We ran PBE0-D3(BJ)//ωB97X-D3(BJ) on the gas-phase dissociation RuBr2 → RuBr + Br (remark: not checked against measurements; includes a large, rough spin-orbit shift) and found that its bond dissociation energy at 0 K is 3.38 eV. When the gas-phase dissociation SnMe2(SiH3) → SnMe2 + SiH3 is calculated with CCSD(T)//ωB97X-D3(BJ) (remark: not checked against measurements), the bond dissociation energy at 0 K is 1.60 eV. When the gas-phase dissociation nPrCOOH → CH3CH2CH2CO2 + H (parent molecule: butyric acid) is calculated with PBE0-D3(BJ)//ωB97X-D3(BJ) (remark: not checked against measurements), the bond dissociation energy at 0 K is 4.43 eV. When the gas-phase dissociation MnI(CO)4 → Mn(CO)4 + I is calculated with r²SCAN-D4//ωB97X-D3(BJ) (remark: not checked against measurements; a ground state's spin is unsure), the bond dissociation energy at 0 K is 2.79 eV. When cleavage of the SiBr$_{3}$SiBr$_{2}$–Br bond in gas-phase Si$_{2}$Br$_{6}$ (parent molecule: hexabromodisilane) is calculated with r²SCAN-D4//ωB97X-D3(BJ) (remark: not checked against measurements), the bond dissociation energy at 0 K is 3.69 eV. We ran r²SCAN-D4//ωB97X-D3(BJ) on bond scission in a free Ta(SH)$_{2}$ molecule to form Ta(SH) and SH (remark: not checked against measurements; a ground state's spin is unsure) and found that its bond dissociation energy at 0 K is 4.02 eV. When the gas-phase dissociation GaMe(CF3) → Ga(CF3) + CH3 is calculated with ωB97M-V//ωB97X-D3(BJ) (remark: not checked against measurements), the bond dissociation energy at 0 K is 1.28 eV. When the gas-phase dissociation AlF(NH2) → Al(NH2) + F is calculated with B2GP-PLYP-D3(BJ)//ωB97X-D3(BJ) (remark: not checked against measurements), the bond dissociation energy at 0 K is 4.94 eV.